First-principles data

Formula, Symmetry, System, Method, Result
cubic Al2CuNi, Fm-3m, -, DFT (r2SCAN), density of states within about 0.2 eV of the Fermi level 0.220 states/eV per atom; mean Fermi velocity 10.53 10⁵ m/s
Cs2Ga2As2O, C2/m, "(110) surface, 7.6 Å film", r2SCAN+D4, calculated band gap 1.6 eV
B2 CoTi, -, "Pd atom occupying a Ti lattice site (Pd_Ti), 1/16 substitution", r2SCAN+rVV10, substitution energy 0.6 eV
Co6BSnPb, F-43m, -, DFT (r2SCAN), energy of formation 0.2 eV per atom